DFT results

Compound	Symmetry	Case	Theory	Calculated E$_{gap}$ [eV]
Ag2In2GaSn3	C222	-1% biaxial strain in the (100) plane	DFT (LDA)	0.00
C16H11BrO	P21/c	at 1.5 GPa	HISS	2.78
orthorhombic ordered YSi$_{0.5}$Ge$_{0.5}$	No. 38	-	DFT-PBEsol	0.00
Cd2MoWO8	I-4	-	TPSS	2.84
tetragonal KIF	No. 139	-	DFT-r2SCAN	1.36
monoclinic Mg$_{3}$HgZn$_{2}$S$_{6}$	No. 8	-	PBEsol0	3.51
MgCo6GaC2	Fm-3m	spins alternating (111) planes	DFT-PBEsol	0.00
hexagonal aluminum diboride	No. 191	strained +1.2% in shear between [11$\bar{2}$0] and [1$\bar{1}$00]	DFT-PBEsol	0.00